DFT results

| Formula | Space group | System | Method | Remark | Result | measured |
|---|---|---|---|---|---|---|
| γ-Si3N4 | Fd-3m | - | DFT (r2SCAN) | - | unit-cell parameter a 7.730 Å | a = 7.8 Å (γ, powder, X-ray diffraction) |
| Fe4Co7Pt3 | P4mm, no. 99 | Ag at the Fe position (site 1 of 4), 12.5% Ag substitution | DFT (r2SCAN) | - | unit-cell parameter a 2.769 Å; cell parameter along the c axis 22.69 Å; average distance from the dopant site to its 8 nearest neighbors 2.606 Å; ΔV_atom/V_atom 1.845 % | - |
| Ca2Rh3Pt | R-3m | Sr substituting for Ca, 1 in 8 | DFT (PBEsol) | - | substitution energy E_sub 0.5 eV | - |
| Ta2CuS4 | P3m1, no. 156 | N at the S position (site 4 of 4), 1-in-16 replacement | DFT (LDA) | doubtful: it includes the strain energy of another functional's geometry | substitution energy E_sub 1.0 eV | - |
| RuCu3Al6 | P3m1, no. 156 | neutral Cu vacancy (site 3 of 3), 40 atoms per supercell, pure elements as reference | hybrid DFT (HSE06) | doubtful: it includes the strain energy of another functional's geometry | E_form 1.6 eV | - |
| MgNiO3 | R-3, no. 148 | neutral H interstitial defect, 40 atoms per supercell | DFT (LDA) | - | cell spin magnetic moment 1 μB; max. atomic spin moment m_s 0.708 μB | - |
| orthorhombic MoO3 | - | Se at the O position (site 3 of 3), 4.17% Se substitution | hybrid DFT (HSE06) | doubtful: the cells may differ in a second way, such as a distortion that only some of them made, so their differences needn't come from the stated change | calculated widest band gap in the vicinity of the Fermi level 1.698 eV; calculated energy separation between the highest filled and lowest empty states 1.698 eV | undoped MoO3 (Pnma): optical gap 3.05 eV (approximate) |
| Mn2AuC | R-3m | (11-20) surface, 5.8 Å film | WC | doubtful: it includes the strain energy of another functional's geometry | surface energy γ 2.4 J/m^2 | - |
| GdCrO4 | - | (110) thin film, approximately 10 Å thick | DFT (PBEsol) | - | N(E) within ~0.2 eV of E_F 0.598 states/eV per atom; spin polarisation near the Fermi level 98.17 %; max. atomic spin moment m_s 6.888 μB | - |
| wurtzite GaAs | - | Hg at the Ga position, 1-in-18 replacement | SevenNet-0 (machine-learned potential) | - | substitution energy E_sub 1.1 eV | - |
| Mg2In3GaO8 | R-3m | - | DFT (r2SCAN) | - | unit-cell parameter a 6.253 Å; cell parameter along the c axis 15.11 Å | - |
| Ba8CaSe3Te6 | P31m, no. 157 | - | MS1 | - | hole conductivity effective mass (directional harmonic mean) 0.495 mₑ | - |